Computed values

We ran r2SCAN+rVV10 on an unsupported (101) thin film of polar orthorhombic HfO2 (space group Pmn21) with a thickness of 5 metal-atom layers (3.4 × 5.1 × 3.8 Å cell setting, bare surfaces identified by the as-cleaved polarization direction) (remark: not checked against measurements; the film left that phase as it relaxed, and what it became depends on the search) and found that its mean Bader charge of the cations in cation layer 1 from the face the polarization points toward is 2.59 e, its mean Bader charge of the cations in cation layer 2 from the face the polarization points toward is 2.65 e, its mean Bader charge of the cations in cation layer 3 from the face the polarization points toward is 2.65 e, its mean Bader charge of the cations in cation layer 4 from the face the polarization points toward is 2.64 e and its mean Bader charge of the cations in cation layer 5 from the face the polarization points toward is 2.58 e. When a free-standing (100) film of 6 cation layers cut from polar orthorhombic (Pca21) ZrO2 (polar axis c, 2×1 cell, bare) is calculated with r2SCAN+rVV10 (remark: not checked against measurements), the avg. cation Bader charge, cation layer no. 1 from surface, avg. of both faces is 2.60 e, the avg. cation Bader charge, cation layer no. 2 from surface, avg. of both faces is 2.67 e and the avg. cation Bader charge, cation layer no. 3 from surface, avg. of both faces is 2.68 e. When a free-standing (110) slab of tetragonal (P42/nmc) Hf0.5Zr0.5O2 with 6 cation layers (cations ordered in alternating Hf and Zr planes, 3 H2O added to each face of the 26 Å² surface cell, Miller indices for a 3.6 × 3.6 × 5.2 Å cell) is calculated with r2SCAN+rVV10 (remark: not checked against measurements; some molecules are loosely bound and turn easily; sensitive to the arrangement of H), the cation Bader charge averaged over cation layer 1 (layer 1 at the face with the higher vacuum level) is 2.71 e, the cation Bader charge averaged over cation layer 2 (layer 1 at the face with the higher vacuum level) is 2.67 e, the cation Bader charge averaged over cation layer 3 (layer 1 at the face with the higher vacuum level) is 2.68 e, the cation Bader charge averaged over cation layer 4 (layer 1 at the face with the higher vacuum level) is 2.68 e, the cation Bader charge averaged over cation layer 5 (layer 1 at the face with the higher vacuum level) is 2.67 e and the cation Bader charge averaged over cation layer 6 (layer 1 at the face with the higher vacuum level) is 2.71 e.